We ran RPBE on WMoO4 (Cmmm) (+0.75% uniaxial strain along [010]) (remark: doubtful: it includes the strain energy of another functional's geometry) and found that its strain energy per atom is -1.161 meV/atom.
When SrTi2B2O7 (R32) (+1.5% uniaxial strain along [11-20]) is calculated with PET-OMat-S (machine-learned potential), the strain energy per atom is 0.553 meV/atom and the applied uniaxial stress (σ > 0 for tension) is 0.831 GPa.
When Li5SbO5 (C2/m) (+3% uniaxial strain along [001]) is calculated with PET-OMat-S (machine-learned potential), the strain energy per atom is 4.849 meV/atom and the applied uniaxial stress (σ > 0 for tension) is 5.056 GPa.
We ran LDA on In2AlP2As (Cm) (+1% uniaxial strain along [010]) and found that its strain energy per atom is 0.723 meV/atom and its applied uniaxial stress (σ > 0 for tension) is 0.953 GPa.